formula  space group  case  theory  result
Ge4SeS3  P-1  (001) surface, ending in 2 Ge over SeS  r2SCAN+rVV10  vertical relaxation of surface germanium (negative towards the centre of the slab) -0.05 Å
CaBi<sub>2</sub>F<sub>12</sub>(001) surface  P-1  F termination above F and BiF  r2SCAN+rVV10  vertical relaxation of surface fluorine (negative towards the centre of the slab) 0.02 Å
NdAu2Ge2  I4/mmm  (103) surface, ending in Au over Ge  r2SCAN  vertical relaxation of surface gold (negative towards the centre of the slab) -0.42 Å
Hf3ZrO8  P-1  (102) surface, ending in 4 O over 2 O  r2SCAN  vertical relaxation of surface oxygen (negative towards the centre of the slab) -0.08 Å
DyCd<sub>3</sub>(010) surface  Cmcm  Cd termination above Dy  r2SCAN  vertical relaxation of surface cadmium (negative towards the centre of the slab) -0.12 Å
BaCu<sub>2</sub>P<sub>4</sub>(010) surface  Fddd  2 P termination above BaCu<sub>2</sub>  r2SCAN  vertical relaxation of surface phosphorus (negative towards the centre of the slab) 0.04 Å
La<sub>3</sub>Nb<sub>2</sub>N<sub>6</sub>(103) surface  I4/mmm  La termination above 2 N  r2SCAN  vertical relaxation of surface lanthanum (negative towards the centre of the slab) -0.18 Å
fibrous red phosphorus(001) surface  P-1  P termination above 3 P  r2SCAN+rVV10  vertical relaxation of surface phosphorus (negative towards the centre of the slab) 0.04 Å
Sr3Pd2Sb4  C2/m  (010) surface, ending in Sr3Pd2Sb4 over Sr3Pd2Sb4  r2SCAN+rVV10  vertical relaxation of surface antimony (negative towards the centre of the slab) 0.08 Å; vertical relaxation of surface palladium (negative towards the centre of the slab) -0.39 Å
Cs<sub>2</sub>Bi<sub>2</sub>MnS<sub>5</sub>(100) surface  Pnma  Cs termination above Cs and S  r2SCAN+rVV10  vertical relaxation of surface cesium (negative towards the centre of the slab) -0.49 Å
BiCoSeO<sub>6</sub>(10-10) surface  P-31c  Co (out of CoSe) termination above a half layer of O, a half layer of O, Se (out of CoSe) and Bi<sub>2</sub>O<sub>4</sub>  r2SCAN+U  vertical relaxation of surface cobalt (negative towards the centre of the slab) -0.26 Å
La<sub>2</sub>Y<sub>2</sub>Sn<sub>2</sub>O(103) surface  I4/mmm  a half layer of Y termination above La  r2SCAN  vertical relaxation of surface yttrium (negative towards the centre of the slab) -0.15 Å
Y<sub>4</sub>Ag<sub>2</sub>GaAl(10-11) surface  R-3m  a half layer of Al termination above Y  r2SCAN  vertical relaxation of surface aluminum (negative towards the centre of the slab) -0.30 Å
EuBi<sub>2</sub>O<sub>4</sub>Br(114) surface  P4/mmm  BiO<sub>2</sub> termination above EuBr  r2SCAN  vertical relaxation of surface bismuth (negative towards the centre of the slab) 0.00 Å; vertical relaxation of surface oxygen (negative towards the centre of the slab) -0.13 Å
IrV<sub>3</sub>O<sub>9</sub>(100) surface  C2/c  a half layer of Ir termination above O  r2SCAN+U  vertical relaxation of surface iridium (negative towards the centre of the slab) -0.81 Å
Fe3Co4Si  I4/mmm  (114) surface, ending in Fe3Co4Si over Fe3Co4Si  r2SCAN  vertical relaxation of surface cobalt (negative towards the centre of the slab) -0.09 Å; vertical relaxation of surface iron (negative towards the centre of the slab) 0.01 Å; vertical relaxation of surface silicon (negative towards the centre of the slab) -0.03 Å
Rb4Mg3H10  Cmce  (001) surface, ending in half a plane of H over Mg  r2SCAN  vertical relaxation of surface hydrogen (negative towards the centre of the slab) -0.25 Å
NaLaNiWO<sub>6</sub>(100) surface  P2<sub>1</sub>/m  2 O termination above O and Na  r2SCAN+U  vertical relaxation of surface oxygen (negative towards the centre of the slab) -0.06 Å
Rh<sub>2</sub>CuGe(110) surface  Fm-3m  Rh<sub>2</sub>CuGe termination above Rh<sub>2</sub>CuGe  r2SCAN  vertical relaxation of surface rhodium (negative towards the centre of the slab) -0.10 Å; vertical relaxation of surface copper (negative towards the centre of the slab) 0.15 Å; vertical relaxation of surface germanium (negative towards the centre of the slab) -0.02 Å
RbNaS  P4/nmm  (100) surface, ending in RbNaS over RbNaS  r2SCAN+rVV10  vertical relaxation of surface rubidium (negative towards the centre of the slab) -0.05 Å; vertical relaxation of surface sodium (negative towards the centre of the slab) 0.07 Å; vertical relaxation of surface sulfur (negative towards the centre of the slab) -0.21 Å
B32 lithium aluminide(110) surface  -  LiAl termination above LiAl  r2SCAN  vertical relaxation of surface lithium (negative towards the centre of the slab) 0.19 Å; vertical relaxation of surface aluminum (negative towards the centre of the slab) -0.04 Å
ordered GaSe<sub>0.5</sub>S<sub>0.5</sub>(0001) surface  P-3m1  Se termination above Ga  r2SCAN+rVV10  vertical relaxation of surface selenium (negative towards the centre of the slab) 0.00 Å
TbAl<sub>2</sub>Si<sub>2</sub>(0001) surface  P-3m1  Al termination above Si  r2SCAN  vertical relaxation of surface aluminum (negative towards the centre of the slab) -0.13 Å
ScCoSi<sub>2</sub>(010) surface  Cmcm  Sc termination above 2 Si  r2SCAN  vertical relaxation of surface scandium (negative towards the centre of the slab) -0.05 Å
CaV3O8  C2/m  (101) surface, ending in O over O and 2 O  r2SCAN+U  vertical relaxation of surface oxygen (negative towards the centre of the slab) -0.41 Å
La2MoO6  I41/acd  (116) surface, ending in O over 2 O  r2SCAN  vertical relaxation of surface oxygen (negative towards the centre of the slab) -0.27 Å
CrB-type molybdenum monoboride(001) surface  -  MoB termination above MoB  r2SCAN  vertical relaxation of surface molybdenum (negative towards the centre of the slab) -0.11 Å; vertical relaxation of surface boron (negative towards the centre of the slab) -0.04 Å
barium germanate (BaGeO<sub>3</sub>)  P2<sub>1</sub>2<sub>1</sub>2<sub>1</sub>  (100) slab, Ge termination above Ba<sub>2</sub>O<sub>6</sub>  r2SCAN  vertical relaxation of surface germanium (negative towards the centre of the slab) -0.87 Å
zinc phosphorus triselenide (Zn<sub>2</sub>P<sub>2</sub>Se<sub>6</sub>)  R-3  (10-11) slab, Se termination above Zn  r2SCAN+rVV10  vertical relaxation of surface selenium (negative towards the centre of the slab) 0.07 Å
La<sub>4</sub>GeBiTe<sub>2</sub>(001) surface  P2/m  a half layer of BiTe termination above 2 La  r2SCAN+rVV10  vertical relaxation of surface tellurium (negative towards the centre of the slab) -0.22 Å; vertical relaxation of surface bismuth (negative towards the centre of the slab) -0.03 Å
Pd<sub>2</sub>Al(210) surface  Pnma  PdAl termination above Pd  r2SCAN  vertical relaxation of surface aluminum (negative towards the centre of the slab) -0.14 Å; vertical relaxation of surface palladium (negative towards the centre of the slab) -0.08 Å
FeWN<sub>2</sub>(10-14) surface  P6<sub>3</sub>/mmc  N termination above N and Fe<sub>2</sub>W<sub>2</sub>  r2SCAN  vertical relaxation of surface nitrogen (negative towards the centre of the slab) -0.05 Å